At the r2SCAN molecular dynamics level, a recoil event initiated on the boron sublattice of BN (h-BN structure, bonded to 3 N, 192-atom cell, 0 K, r2SCAN+rVV10 lattice parameters, PKA direction [0.82 0.18 -1 0.92] in four-index notation, 69° off-bond, 0.7 Å impact parameter on the B atom 4.3 Å ahead) shows a peak displacement of the struck atom (11.9 eV recoil) of 1.49 Å, a peak displacement of the struck atom (14.3 eV recoil) of 1.74 Å, a peak displacement of the struck atom (17.2 eV recoil) of 2.09 Å, a peak displacement of the struck atom (18.8 eV recoil) of 2.31 Å, a peak displacement of the struck atom (20.6 eV recoil) of 2.60 Å and a peak displacement of the struck atom (22.6 eV recoil) of 2.92 Å.
According to r2SCAN molecular dynamics, a recoiling Ga atom in GaP [F-43m] (bonded to 4 P, 144-atom cell at 0 K, kicked along [-1 -0.72 0.65], 11° from pointing at a bonded neighbour, on a line that passes 0.5 Å from the P atom 2.3 Å ahead) has a peak displacement of the struck atom (17.2 eV recoil) of 2.76 Å, a peak displacement of the struck atom (18.8 eV recoil) of 2.89 Å and a peak displacement of the struck atom (20.6 eV recoil) of 3.04 Å.